## RhSbSe (P2_13)
r²SCAN+rVV10 results
density ρ: 8.46 g/cm^3
decomposition energy (negative if stable): -133 meV/atom
cohesive energy of the solid: 4.42 eV per atom
experiment: density = 8.56 g/cm³ (pyrite type, 298 K, ordered, X-ray density)

## Pt3Cd7 (Imm2)
DFT (r2SCAN) results
density ρ: 10.30 g/cm^3
decomposition energy (negative if stable): 46 meV/atom